Computed values

## 4H-SiC, Asᵢ, 4H polytype, neutral charge state, 1 unpaired e⁻, defect density 1e20 cm^-3, orientation-averaged
r2SCAN + T-matrix and Boltzmann transport results
remark: this method missed its lab check; leaves out scattering by the defect's spin or reorientation
300 K lattice thermal conductivity with phonon MFPs boundary-limited to 20 nm: 21.1 W/mK
300 K lattice thermal conductivity with phonon MFPs boundary-limited to 100 nm: 39.1 W/mK
300 K lattice thermal conductivity with phonon MFPs boundary-limited to 1000 nm: 63.3 W/mK

## oxygen-vacancy–nitrogen complex near the interface of an amorphous HfO₂ film on amorphous InGa₃Zn₂O₈, d_int = 0.7 Å (in a-InGa₃Zn₂O₈, from interface #1)
r2SCAN results
remark: one site in one model; a metastable level in HSE06; the glass itself may hold the carrier; includes a wider rearrangement of the stack; the same calculation in HSE06 missed its lab check
+4/+3 trap level above the valence band edge of amorphous InGa₃Zn₂O₈: 1.14 eV